Simulation summary

Q: What does r²SCAN+rVV10 give for the reaction [C5HF6O2]* + Mo(CO)6 → [C5HF6O2]Mo(CO)5* + CO at a full inhibitor layer of hexafluoroacetylacetone (enol) (bound by Hhfac + NH2* → C5HO2F6* + NH3; 1.7 per nm²) on a-Si₃N₄ with 4.3 NH₂/nm² and 4.3 NH/nm² (1.16 nm² of surface per supercell) (remark: not checked against measurements; its edge-sharing tetrahedra may be unusually reactive; one patch of a glass that a learned potential made; the slab has a lower form)?
A: The transition-state energy (relative to the separated reactants) is 1.11 eV, the activation barrier (from the adsorbed state) is 1.64 eV, the reaction energy (from the separated reactants to the adsorbed products) is 0.63 eV and the reaction energy (from the separated reactants to the separated products) is 0.78 eV.

Q: What does PBE0-D3(BJ) on r²SCAN+rVV10 geometries give for the reaction Si-O + H2O → Si-OH + H-O of one molecule with one Si-O bond in amorphous SiO2 of low density (at one 1.61 Å bond picked as typical, with the attacked Si bonded to 4 O, and the leaving O to 2 Si at an angle of 146° to the bond) (remark: barely checked against measurements; the glass is a bond-switching model; probably about 0.2 eV too low, to judge by coupled cluster on molecules)?
A: The transition-state energy (relative to the free gas and the empty glass) is 1.30 eV and the activation barrier (from the molecule's lowest state beside the bond) is 1.65 eV.

Task: estimate the rev-vdW-DF2//r²SCAN+rVV10 result for the reaction [C4H10O3P]H* + Hf(NEtMe)4 → [C4H10O3P]Hf(NEtMe)3* + HNEtMe (Hf(NEtMe)4 = tetrakis(ethylmethylamido)hafnium) at a full inhibitor layer of butylphosphonic acid (bound by BuPO3H2 → PC4H10O3* + ½ H2; 5.7 per nm²), less one molecule per cell, on bare Ru(0001) (1.57 nm² cell) (remark: not checked against measurements; a higher saddle may lie on the way; from a constrained structure, not a true saddle; the reference layer relaxed to a lower form).
Answer: transition-state energy (relative to the separated reactants) 1.75 eV and activation barrier (from the adsorbed state) 2.36 eV

Task: estimate the optB88-vdW//r²SCAN+rVV10 result for the reaction Hf(NMe2)4 → C8H23HfN4* + H* (by C-H scission; Hf(NMe2)4 = tetrakis(dimethylamido)hafnium) at a full inhibitor layer of butanethiol (bound by BuSH → C4H9* + S* + ½ H2; 2.7 per nm²) on bare W(110) surface (1.48 nm² of surface per supercell) (remark: not checked against measurements).
Answer: transition-state energy (relative to the separated reactants) -0.46 eV, activation barrier (from the adsorbed state) 0.63 eV, shift of the transition-state energy by the inhibitor (inhibited less uninhibited surface, each at its best site) 2.46 eV and reaction energy (from the separated reactants to the adsorbed products) -0.81 eV

Q: What does rev-vdW-DF2 on r²SCAN+rVV10 geometries give for the reaction Al-O + HBr → Al-Br + H-O of one molecule with one Al-O bond in amorphous Al2O3 (at one 1.74 Å bond picked as typical, with the attacked Al bonded to 4 O, and the leaving O to 3 Al at angles of 114° and 116° to the bond) (remark: barely checked against measurements; a learned potential made the glass; other bonds change too; probably about 0.2 eV too low, to judge by coupled cluster on molecules; the search is unsure in glasses with a metal; the highest of 2 saddles; the attacked bond doesn't fully break; a higher saddle may lie on the way; the search may have missed a lower form)?
A: The transition-state energy (relative to the free gas and the empty glass) is 2.90 eV.